Simulation summary

crystal & symmetry & system & theory & remark & result \\
\hline
TaNb3C3 (tantalum niobium carbide) & R3m & - & HSE12s & - & volume 12.2 Å³/atom \\
GaAlNAs & P2221 & (010)-plane biaxial strain: +2% & PBEsol & - & energy relative to the unstrained cell 5.213 meV/atom; mean in-plane stress, positive in tension 2.501 GPa \\
Cd3PBrI2 & Pm & - & PET-MAD-S 1.6+D3(BJ) (machine-learned potential) & - & energy of formation -0.72 eV/atom \\
Ir-Rh-Ga compound IrRh2Ga3 & P4/mmm & - & PBEsol & - & calculated band gap 0.00 eV \\
ditin trioxide & C2/m & (001)-plane biaxial strain: +1% & evGW0@r2SCAN & - & calculated smallest direct gap 3.364 eV \\
Pb3Hf2SnO9 & P3m1 & - & PBEsol & - & bulk modulus 139 GPa \\
SrNiCl6 & R-3m & - & PBEsol & - & volume 23.2 Å³/atom \\
CSi3 & P3m1 & - & r2SCAN & without LO-TO splitting & top optical phonon 766 cm-1 \\
InGaBAlSb4 & Pm & - & r2SCAN & - & mean distance from the Sb site to its first shell of neighbours 2.577 Å \\
post-perovskite calcium metastannate & - & - & PBEsol & without LO-TO splitting & top optical phonon 667 cm-1 \\
BeAg2GeS4 & I-4 & - & PET-OMAD-S (machine-learned potential) & - & volume 19.2 Å³/atom \\
2H-tungsten(IV) sulfide & - & +4.5% shear, axes [0001] and [1-100] & GFN1-xTB (tight binding) & doubtful: it relaxed to a cell whose proportions differ from the given one's by over 8% & energy relative to the unstrained cell 1.211 meV/atom; shear stress 0.447 GPa \\